First-principles data

| Formula | Space group | Case | Theory | Remark | Result | observed |
|---|---|---|---|---|---|---|
| Ca2Sb | I4/mmm | - | optB86b-vdW | - | formation energy -0.96 eV per atom | - |
| NaTa3O7 | I-4m2 | - | r²SCAN+rVV10 | - | calculated energy gap 0.00 eV | - |
| CaYPtSi3 | Imm2 | - | DFT (r2SCAN) | - | atomic volume 19.7 A^3/atom | - |
| scheelite-type ScVO4 | - | - | DFT (r2SCAN) | - | magnetization M 0.00 μB per atom | - |
| KIn(CO3)2 | R-3 | - | hybrid DFT (HSE06) | - | electronic contribution to the dielectric constant 2.51; min ω_opt(Γ) 107 cm-1; highest optical phonon frequency for q → 0 including the nonanalytic term 1607 cm-1 | - |
| InTeCl | Pmmn | - | DFT (PBE) | - | magnetization M 0.00 μB per atom | - |
| LaLuMg2 | Fm-3m | - | DFT (r2SCAN) | - | theoretical density 5.27 g/cm^3; energy above the convex hull of competing phases 30 meV/atom; E_coh per atom 3.00 eV per atom; DOS at the Fermi level 1.04 per eV per atom | - |
| Hf3Pd2 | I4/mmm | - | DFT (r2SCAN) | - | atomic volume 18.9 A^3/atom | - |
| Na5(HPO4)(PO4) | Pmn21 | - | DFT (r2SCAN) | - | hydrostatic piezoelectric strain constant 19.4 pC/N; minimum principal piezoelectric strain coefficient for a field along the polar axis -27.0 pC/N; largest shear component of the piezoelectric tensor dij 63.5 pC/N; maximum thickness-shear electromechanical coupling coefficient k² 41.0 % | - |
| NaScSe2 | R-3m | - | r²SCAN, of the electrons alone | - | double refraction 0.465; refractive index n 2.517 | - |
| LiNpO4 | R-3m | element: Li | r²SCAN, harmonic | - | r2SCAN frequency of the lowest optical mode at Γ (negative values denote imaginary frequencies) 104 cm-1; r2SCAN maximum zone-center phonon frequency without the nonanalytic correction 785 cm-1; DFT (r2SCAN) frequency of the lowest-lying period-doubling lattice mode (imaginary taken as negative) 53 cm-1; most negative vibrational frequency with the r2SCAN meta-GGA (0 if all frequencies are real) 0 cm-1; highest frequency in the r²SCAN phonon dispersion 920 cm-1; mode-averaged phonon frequency ω_avg from the r2SCAN meta-GGA 334 cm-1 | - |
| L12 LuAl3 | - | - | DFT (r2SCAN) | - | phonon-limited resistivity at 300 K along the most conductive direction (r2SCAN) 6.98 μΩ cm; maximum-to-minimum directional resistivity ratio from the r²SCAN functional 1; resistivity due to phonon scattering at 77 K, calculated with Ziman's formula 0.75 μΩ cm; r2SCAN relative temperature coefficient of the electron-phonon resistivity, d(ln ρ)/dT, at 300 K 0.39 % per K; τ_Drude (300 K, r2SCAN) 18.2 fs; r2SCAN plasma frequency 6.21 eV | - |
| AcB2C2 | P4/mbm | - | r²SCAN, quasi-harmonic to first order | - | direction-averaged linear expansion coefficient αL(300 K) computed with the r2SCAN functional 4.7 ppm/°C; average linear thermal expansion coefficient from 300 to 1000 K calculated with r2SCAN 6.0 ppm/°C; r2SCAN Grüneisen parameter γ at 300 K 1.06 | - |
| Pb2LuSbO6 | R3 | - | DFT (r2SCAN) | - | calculated energy gap 3.48 eV | - |
| Th3Si4 | P-4m2 | - | DFT (r2SCAN) | - | theoretical density 8.44 g/cm^3; E_coh per atom 5.88 eV per atom; DOS at the Fermi level 0.709 per eV per atom | - |
| Sb2O3(TeO3) | P21 | - | hybrid DFT (HSE06) | - | calculated direct gap Eg^dir 3.61 eV | - |
| KPbLaCl6 | P-6 | - | r²SCAN, of the electrons alone, at long wavelengths | - | double refraction 0.048; refractive index n 1.961 | - |
| KAlTe2 | C2/c | - | DFT (r2SCAN) | - | magnetization M 0.00 μB per atom | - |
| K2WO4 | C2/m | - | DFT (r2SCAN) | - | theoretical density 4.23 g/cm^3; energy above the convex hull of competing phases -105 meV/atom; E_coh per atom 5.38 eV per atom | density = 4.208 g/cm³ (monoclinic) |
| Cd3PI3 | Pm | - | r²SCAN+rVV10 | - | magnetization M 0.00 μB per atom | - |
| Li2CaMgCl6 | C2/m | - | DFT (r2SCAN) | - | theoretical density 2.16 g/cm^3; energy above the convex hull of competing phases 17 meV/atom; E_coh per atom 3.76 eV per atom | - |
| Pb2TeS | R-3m | - | r²SCAN+rVV10 | - | magnetization M 0.00 μB per atom | - |
| CdNiO2 | R-3m | - | r²SCAN+U | - | formation energy -1.21 eV per atom | - |
| Nb5B8Cl2 | R-3m | - | DFT (r2SCAN) | - | theoretical density 6.05 g/cm^3; energy above the convex hull of competing phases 50 meV/atom; E_coh per atom 6.49 eV per atom; DOS at the Fermi level 0.32 per eV per atom | - |
| CaTaN2 | P63/mmc | - | DFT (PBEsol) | - | theoretical density 8.77 g/cm^3; DOS at the Fermi level 0.33 per eV per atom | - |
| CaZn2Si2 | I4/mmm | - | PET-OMAD, Reuss's bound at 300 K, on a structure that the potential relaxed and DFT didn't | - | Reuss-averaged bulk modulus BR at 300 K (ML potential) 72.1 GPa | - |
| CsHgScSe3 | Cmcm | - | r²SCAN+rVV10 | - | theoretical density 5.86 g/cm^3; energy above the convex hull of competing phases 40 meV/atom; E_coh per atom 3.63 eV per atom | - |
| BaAgP3O9 | P-6c2 | - | r²SCAN+rVV10 | - | formation energy -2.35 eV per atom | - |
| Yb4MgRh6Sb6 | Im-3m | - | DFT (r2SCAN) | the magnetic order is undecided | highest magnetic moment on any atom 0.25 μB; μ_0M_s 0.03 T; abs(P(EF)) 82 %; magnetic energy difference ΔE = E_other − EFM (lowest-energy other order) 2 meV per magnetic atom | - |
| Mg2ZnWN4 | Pmn21 | - | DFT (r2SCAN) | - | magnetization M 0.00 μB per atom | - |
| CaRe2O8 | P4/nnc | - | hybrid DFT (HSE06) | - | magnetization M 0.00 μB per atom | - |
| Hg(SCN)2 | C2/m | - | HSE06, on the structure from r²SCAN | - | HSE06 electronic dielectric constant 3.43 | - |